Computed values

compound	space group	system	method	remark	result
Ga7Pd3	Im-3m	crystal structure from r2SCAN	HSE06 + Boltzmann transport with a constant mean free path	the same calculation in r2SCAN missed its lab check; the mean Hall coefficient's sign depends on the scattering that is assumed	low-field ordinary Hall constant at 295 K (positive if hole-like) 2.44 ×10⁻¹⁰ m³/C
ZnGaInO4	P2/m	N_O–N_O complex, Ga and Zn ordered in rows, charge +3, spin 1/2, on the O site with 2 Ga and 2 Zn at a mean 1.99 Å and the O site with 1 Ga and 3 In at a mean 2.15 Å, about Cs symmetry, nucleus: In with 5 O at 2.09 to 2.19 Å, 2.96 Å from the atom with the most spin, mean of 2 alike	PBEsol on HSE06 geometries	-	¹¹⁵In nuclear quadrupole coupling constant 240 MHz; Voronoi spin population of the atom 0.009 electrons